LAK ΔSCF on r²SCAN geometries gives an O atom (of a hydroxyl; neighbours Zn at 2.09 Å (which has 4 O), Ga at 2.11 Å (5 O), In at 2.15 Å (5 O); H at 0.993 Å; 0.99 Å from the defect) at interstitial H (charge +1; as a hydroxyl; nearest metals Zn at 2.5 Å, In at 2.6 Å, Zn at 2.6 Å, Ga at 2.7 Å and Zn at 2.9 Å) in amorphous InGaZnO₄ with a low mass density of 5.53 g cm⁻³ (remark: a learned potential made the glass; the structure isn't a minimum in HSE06; includes a lasting rearrangement of the glass; without the cell's charged background, about 0.2 eV higher per unit of positive charge) an O 1s XPS binding energy shift vs. the mean over O atoms in the defect-free film of 1.56 eV.